{"formula": "RuNi(110) slab", "sg": "No. 123", "case": "slab thickness = 9.1 Å", "xc": "r²SCAN", "average nearest-neighbor distance ⟨d_NN⟩ [Å]": 2.507, "slab thickness d between the centres of the outermost atoms [Å]": 7.161, "smallest interatomic separation [Å]": 2.475}